Calculations on CsCl-type RhTi with PET-MAD-S 1.6 (machine-learned potential) yield an enthalpy of formation of -0.79 eV per atom. As measured, RhTi (phase not stated) has a formation enthalpy of -143 kJ/mol (calorimetry at 1400 K, high-temperature mixing calorimetry).

Calculations on intermetallic Er2GdY3Al18 (space group R3m, No. 160) with PBE+U yield a volume per atom of 19.5 Å^3/atom.